Simulation summary

Task: estimate the HSE06 on r2SCAN geometries result for a Ga atom (bonded to 3 O and 1 H; to 4 O without the defect; 1.74 Å from the defect) at an O vacancy holding two H (charge +2; as one H on metal and a hydroxyl; the missing O was bonded to 2 Ga and 2 Zn; nearest metals Ga at 1.8 Å, Ga at 1.9 Å, Zn at 2.6 Å, Zn at 3.4 Å and Zn at 3.6 Å) in low-density a-InGaZnO4 model with ρ = 5.24 g·cm⁻³ (remark: such values missed their lab check; a learned potential made the glass; includes a lasting rearrangement of the glass).
Answer: ⁷¹Ga quadrupole coupling constant (C_Q) 24.9 MHz

Task: estimate the transition-state theory on rev-vdW-DF2 with r2SCAN+rVV10's prefactor result for one In adatom on Si(111):H (one H on each surface Si) (remark: the same calculation in r2SCAN+rVV10 missed its lab check on barriers; a lower site between the capping atoms may have been missed; only a scale, as the barrier is under 3 kT).
Answer: single-path hopping rate in the most favorable direction at 25 °C 4.4e+10 s⁻¹, single-path hopping rate in the most favorable direction at 100 °C 8e+10 s⁻¹, single-path hopping rate in the most favorable direction at 250 °C 1.6e+11 s⁻¹ and single-path hopping rate in the most favorable direction at 400 °C 2.3e+11 s⁻¹